First-principles data

compound & space group & functional & remark & result \\
\hline
orthorhombic CrCoAlB₂ & Amm2 & r2SCAN meta-GGA & - & density of states at the Fermi level 0.23 per eV per atom \\
monoclinic PaI₃Br & C2/m & r²SCAN+rVV10 & - & average atomic basin volume of protactinium from Bader analysis 22.2 Å3; average atomic basin volume of iodine from Bader analysis 50.5 Å3; average atomic basin volume of bromine from Bader analysis 39.8 Å3 \\
monoclinic Ba₃Rh₂In₄ & C2/m & r2SCAN meta-GGA & - & stiffness coefficient c11 42.9 GPa; stiffness coefficient c12 34.8 GPa; stiffness coefficient c13 25.5 GPa; stiffness coefficient c22 73.8 GPa; stiffness coefficient c23 27.8 GPa; stiffness coefficient c33 63.9 GPa \\
SrGa2UBr8 & P2/m & r²SCAN+U & - & absolute local spin moment on U including SOC 1.86 μ_B; net spin moment μS from a spin-orbit calculation 1.91 μB per formula unit \\
tetragonal Co₁₁Ni₄ & P4₂/mnm & r2SCAN meta-GGA & - & E_f 0.06 eV/atom \\
tetragonal Cs₂GeI₂Br₂ & I4/mmm & r²SCAN+rVV10 & - & electric field gradient (EFG) Vzz at cesium nuclei 0.75 ×10²¹ V/m²; Cs quadrupolar asymmetry parameter ηQ 0.00; magnitude of CQ(Cs) 0.062 MHz; highest NQR transition frequency for Cs 0.013 MHz; electric field gradient (EFG) Vzz at germanium nuclei -2.75 ×10²¹ V/m²; Ge quadrupolar asymmetry parameter ηQ 0.00 \\
orthorhombic PrMgRh & Pnma & r2SCAN meta-GGA & - & modulus of elasticity in shear 27.3 GPa; modulus of elasticity 73.3 GPa; ν 0.34; mass per unit volume 6.70 g/cm³; bulk modulus (K) 76.8 GPa; universal anisotropic index 0.34 \\
YTa2Fe2 & I4/mmm & r2SCAN meta-GGA & - & σ_abs/V for a small spherical nanoparticle in water at λ = 400–700 nm 11 μm²/μm³; σ_abs/V for a small spherical nanoparticle in water at λ = 700–1350 nm 4.7 μm²/μm³ \\
monoclinic C₄H₁₄MgN₂O₁₀P₂ & P2₁ & r²SCAN+rVV10 & - & E_f -1.11 eV/atom \\
Na2Cu2(P2O7)F2 & C2/c & r2SCAN meta-GGA & - & energy offset ΔE to the next same-spin valence band 0.03 eV \\
monoclinic SrCuP₂O₇ & P2₁/c & r2SCAN meta-GGA & - & stiffness coefficient c11 106 GPa; stiffness coefficient c12 54.0 GPa; stiffness coefficient c13 51.9 GPa; stiffness coefficient c22 160 GPa; stiffness coefficient c23 42.8 GPa; stiffness coefficient c33 119 GPa \\
LiIn2PaS6 & R3 & r2SCAN meta-GGA & - & E_f -1.19 eV/atom \\
orthorhombic CoPd₂Se₂ & Ibam & r2SCAN meta-GGA & metallic, and in good metals electrons carry most of the heat & Pugh ratio (K/G) 2.43; longitudinal elastic wave velocity (vl) 4.35 km/s; shear-wave speed cs 2.24 km/s; mean acoustic wave velocity 2.51 km/s; θD 297 K; amorphous limit of the lattice thermal conductivity 0.77 W/m·K \\
Bi2SnS4 & C2/m & r²SCAN+rVV10 & elastically unstable & stiffness coefficient c44 1.2 GPa; stiffness coefficient c55 22.4 GPa; stiffness coefficient c66 32.2 GPa; stiffness coefficient c15 -2.8 GPa; stiffness coefficient c25 2.1 GPa; stiffness coefficient c35 -0.6 GPa \\
Cu3I2Cl & Imm2 & r²SCAN+rVV10 shifted to the HSE06 gap & - & index of refraction along a at a wavelength of 589 nm 2.35; n (E ∥ b, λ = 589 nm) 2.36; real part of the refractive index for E ∥ c at 589 nm 2.35 \\
Sr2SiSe2S2 & P21/m & r²SCAN+rVV10 & - & conduction-band effective mass 0.85 mₑ \\
monoclinic CsYP₄O₁₂ & P2₁/c & r2SCAN meta-GGA & - & bulk modulus B 64 GPa \\
rhombohedral Rb₄CeTb₃S₈ & R-3m & r²SCAN+rVV10 & - & effective mass of conduction electrons within the a–b plane 0.60 mₑ; effective electron mass in the c direction 0.74 mₑ \\
monoclinic Cu₃Ga₂(SeO₃)₆ & P2₁/c & HSE06 hybrid DFT & - & computed minimum direct band gap 3.39 eV \\
tetragonal Ti₄PdAl & P4/mmm & r2SCAN meta-GGA & - & plasma energy 3.94 eV; vF,rms 3.94 ×10⁵ m/s; ρλ 13.0 ×10⁻¹⁶ Ω m²; lowest plasma frequency ωp 2.63 eV; maximum Drude plasma frequency 4.45 eV; resistivity–mean free path product along the best axis 10.3 ×10⁻¹⁶ Ω m² \\
Ho2O3 & P-3m1 & r2SCAN meta-GGA & - & Ho 5d PDOS per atom integrated over occupied states 1.2; centroid of the occupied Ho 5d PDOS (E_VBM = 0) -2.47 eV; O 2p PDOS per atom integrated over occupied states 4.9; centroid of the occupied O 2p PDOS (E_VBM = 0) -1.78 eV \\
tetragonal Zr₂TiZnN & P4/mmm & r2SCAN meta-GGA & - & unscreened Drude plasma frequency ħω_p 3.06 eV; energy of the lowest-lying plasmon 16.04 eV; solar absorptance of an opaque sample 48 %; visible light transmittance of a 10 nm film 22 %; bandwidth of hyperbolic dispersion 0.00 eV; absorptive part ε2 of the interband dielectric function averaged from 800 to 2500 nm 25 \\
tetragonal NbCuGa & I4/mmm & r2SCAN meta-GGA & - & product of resistivity and electron mean free path along the least favourable axis 16.2 ×10⁻¹⁶ Ω m² \\
orthorhombic ordered Ga₀.₅Al₀.₅Cl₂ & Pnna & r²SCAN+rVV10 & - & magnitude of CQ(Al) 2.07 MHz; highest NQR transition frequency for Al 0.608 MHz \\